Simulation summary

We ran r²SCAN on AlFeKH₆ in Imma and found that its formation energy per atom is -0.13 eV per atom.

When ScYSi in I4/mmm is calculated with r²SCAN, the formation energy per atom is -0.74 eV per atom.

We ran r²SCAN on Gd2S3-type Sc₂O₃ and found that its formation energy per atom is -3.71 eV per atom. As measured, Sc2O3 (cubic, Ia-3) has a formation enthalpy of -1909 kJ/mol.

When half-Heusler CoZrSb is calculated with r²SCAN, the formation energy per atom is -0.77 eV per atom.

When AsSeS in C2/m is calculated with r²SCAN+rVV10, the formation energy per atom is -0.03 eV per atom.

When C₆H₅N₃ in P2₁/m is calculated with r²SCAN, the formation energy per atom is 0.13 eV per atom.

When Ta₂TiO₆ in C2/m is calculated with r²SCAN, the formation energy per atom is -3.05 eV per atom.

We ran r²SCAN on Co₂YB₆ in Immm and found that its formation energy per atom is -0.46 eV per atom.

We ran r²SCAN+U on cochromite (Cr₂CoO₄) and found that its formation energy per atom is -2.13 eV per atom. In the lab, it shows a formation enthalpy of -1432.2 kJ/mol, or -2.1205 eV/atom (spinel, 298 K).

We ran r²SCAN on CrZn₂N₃ in Cmc2₁ and found that its formation energy per atom is -0.29 eV per atom.

When SrO₃ in Aea2 is calculated with r²SCAN, the formation energy per atom is -1.51 eV per atom.

We ran r²SCAN on G-phase Al₁₆Co₇Ti₆ and found that its formation energy per atom is -0.49 eV per atom.

We ran r²SCAN on Ti₄N in Cmmm and found that its formation energy per atom is -0.84 eV per atom.

We ran r²SCAN+rVV10 on Mn3N in P6322 and found that its formation energy per atom is -0.37 eV per atom. As measured, Mn3N (phase not stated) has a formation enthalpy of -31.2 kcal/mol, or -0.338 eV/atom (298 K).

We ran r²SCAN on VMn3P4 in Pm and found that its formation energy per atom is -0.64 eV per atom.

When YLa₃O₆ in Cm is calculated with r²SCAN, the formation energy per atom is -3.71 eV per atom.